Calculated properties

According to CCSD(T)//ωB97X-D3(BJ), the gas-phase dissociative ionization e⁻ + MoCl2(NCMe) → MoCl2 + MeCN⁺ + 2 e⁻ (NCMe: acetonitrile) (remark: not checked against measurements; some of this molecule's thresholds have a large triples correction) has a thermochemical threshold E<sub>th</sub>(0 K) of 13.86 eV. According to RPBE//rev-vdW-DF2, adsorbed SiBr(CH<sub>3</sub>)<sub>3</sub> on Mo(110) (remark: the same calculation in rev-vdW-DF2 missed its lab check) has an adsorption energy E<sub>ads</sub> (negative = bound) of 0.15 eV and an E<sub>form</sub> using CH<sub>4</sub>, SiH<sub>4</sub>, HBr and H<sub>2</sub> gases as references of 0.26 eV. According to PW6B95-D3(BJ)//ωB97X-D3(BJ), the gas-phase formation of MoO(NH<sub>2</sub>NH)F<sub>3</sub> and HF from MoOF<sub>4</sub> and N<sub>2</sub>H<sub>4</sub> by protonolysis (remark: the same calculation in ωB97M-V missed its lab check on activation energies) has an enthalpy of activation at 298 K (singlet pathway, from separated reactants) of -10.2 kJ/mol. At the rev-vdW-DF2 level, inward O diffusion at Cu(100) (oxygen coverage 1.7 nm⁻², from the most favorable site on the surface to the most favorable one at most 2.15 Å beneath it) shows an overall ΔE‡ (no ZPE correction) of 2.35 eV, a ZPE correction to E<sub>a</sub> of -0.01 eV and a pre-exponential factor at 300 °C of 5.4e+12 s⁻¹. According to r²SCAN, Mn at an Al site of the [001] Σ5 (310) symmetric tilt grain boundary in θ-CuAl<sub>2</sub> (1 solute atom per 0.91 nm²) (remark: not checked against measurements) has a solute binding energy at the most stable site relative to a substitutional site in bulk CuAl<sub>2</sub>, negative if bound of -0.40 eV. According to RPBE//rev-vdW-DF2, Ni<sub>2</sub>Si(102) (space group Pnma) (outer planes as cut: Ni/Ni2/Ni/Ni at depths of 0.0/0.5/0.7/0.8 Å, axes: 5.0 × 3.7 × 7.0 Å) (remark: not checked against measurements) has a surface energy σ (at mid-range chemical potentials) of 2.22 J m⁻². At the B2GP-PLYP-D3(BJ)//ωB97X-D3(BJ) level, the gas-phase dissociation SnMe3I → SnMe3 + I (remark: not checked against measurements) shows a BDE at 0 K of 3.11 eV. According to HSE, B incorporated on the Si sublattice in quartz (SiO<sub>2</sub>) (space group P3<sub>2</sub>21) (charge 0, spin 1/2, about C1 symmetry, nucleus: Si with 4 O at 1.61 Å, 4.14 Å from the atom with the most spin) has an integrated spin magnetization in the atom's Voronoi volume of 0.000 electrons. At the r2SCAN on r2SCAN+rVV10 geometries level, Nb-doped 2H-MoTe<sub>2</sub> (P63/mmc, 12.5% of Mo sites substituted, 1.6×10²¹ cm⁻³) (bulk layered compound, periodic impurities in the neutral charge state, lattice vectors from r2SCAN+rVV10 before doping, SOC off) (remark: the same calculation in HSE06 missed its lab check) shows a rigid-band optical mass of the undoped host at the same hole density of 1.42 m_0 and an unscreened ħω_p (undoped host, rigid bands, same hole concentration) of 1.25 eV. According to r2SCAN ΔSCF on r2SCAN+rVV10 geometries, a C atom (bonded to 2 H, N and C; C-N 1.47 Å, C-C 1.52 Å; one of 3 alike) of intact adsorbed Hf(NEtMe)4 on bare Ru(0001) (coverage 0.63 per nm²) (remark: its lab check passed, but had no case like this) has a binding energy of the C 1s photoemission line (zero at the Fermi level, calibrated using one measured line) of 285.41 eV. At the r2SCAN+rVV10 level, the reaction Si-H + H2 → Si-H + H2 of one molecule with one Si-H bond in hydrogenated amorphous silicon carbonitride (SiCN:H) with 39% H (modelled as Si36N22C28H54) (at one 1.48 Å bond picked for a low transition state, with the attacked Si bonded to 1 H and 3 C, and the leaving H to 1 Si, at the transition state) (remark: the glass is a bond-switching model; other bonds change too; the highest of 2 saddles) shows a net atomic charge on the attacked Si (Bader) of 2.73 e, a Bader charge on the leaving H atom of -0.25 e, a Bader charge of the molecule's attacking hydrogen of -0.60 e and a Bader charge on the transferred H atom of 0.15 e. At the ωB97M-V//ωB97X-D3(BJ) level, gaseous benzotriazole (remark: more diffuse functions might bind the anion more; the ion is at best metastable) shows a C 2p AO contribution to the excess-electron MO (optimized anion) of 59 %, a N 2p AO contribution to the excess-electron MO (optimized anion) of 38 % and an excess-electron orbital RMS radius (optimised anion) of 2.4 Å. According to collision-limit rate theory on ωB97M-V//ωB97X-D3(BJ), the gas-phase oxidative addition CoCp(CO) + SiH2Cl2 → CoH(SiHCl2)Cp(CO) (remark: this method missed its lab check on rates; no saddle was found, and the real rate may be far lower; needs a change of spin, so may be far slower; may be far slower at low pressure) has a log10 of an upper bound on the reaction probability per collision (400 °C, singlet path, high-pressure limit) of -0.2. At the r2SCAN+rVV10 on rev-vdW-DF2 geometries level, an ordered monolayer of the thiol C4H10S (R-SH → RS* + ½ H2, R = butyl) on bare Ir(111) substrate (1-molecule cell, 5.24 molecules/nm²) (remark: not checked against measurements; a thicker slab probably binds a little more strongly) shows an average reaction energy per adsorbate (uncoated surface and gas as reference, negative = favourable) of -2.01 eV. At the rev-vdW-DF2 level, the dissociation of adsorbed Al(CH<sub>3</sub>)<sub>3</sub>F into adsorbed Al(CH<sub>3</sub>)<sub>3</sub> and F on the Al/Rh-terminated RhAl(110) surface (remark: this method puts whole depositions too far uphill) shows a ΔE<sub>rxn</sub> (species adsorbed separately) of 0.07 eV. At the r2SCAN+rVV10//rev-vdW-DF2 level, the reaction step from WF<sub>6</sub>* and BH<sub>2</sub>* to WF<sub>5</sub>* and BH<sub>2</sub>F* on the W(110) facet (remark: this method puts whole depositions too far uphill; an adsorbed state has a lower form, perhaps behind a barrier) shows a ΔE<sub>rxn</sub> (species adsorbed separately) of -1.80 eV.